trigonal Ag2Co3Cu3 (P3m1)
functional: EAM (force field)
bulk modulus B: 127 GPa

triclinic K4NiS8Sb2 (P-1)
functional: BEEF-vdW
remark: doubtful
electron effective mass m*: 1.73 m₀

tetragonal CuMoRh2 (I4/mmm)
functional: MACE-MPA-0 (machine-learned potential)
E_form: -0.14 eV/atom

orthorhombic Ga2InPd3Rh3Zn3 (Cmm2), 2 GPa
functional: DFT-r2SCAN
d_max from Ga to its first coordination shell: 3.099 Å
relative volume variation: -1.114 %

tetragonal ordered Ga0.5Al0.5N (P-4m2), 7.5 GPa
functional: DFT-HSE06
theoretical band gap: 4.35 eV

orthorhombic B2GaInP4 (Amm2)
functional: DFT-r2SCAN
remark: without LO-TO splitting
highest-frequency Γ mode without LO–TO splitting: 668 1/cm

hexagonal CuScSn (P6_3mc)
functional: DFT-r2SCAN
mean atomic volume: 19.1 Å^3/atom

SnZr2S3Se3 (P3m1)
functional: rVV10
reciprocal of the direction-averaged inverse hole effective mass: 0.640 m₀
Hill shear modulus: 21.00 GPa
polycrystalline Young's modulus (Hill): 52.78 GPa
elastic stiffness c11: 113.1 GPa
elastic stiffness c12: 27.83 GPa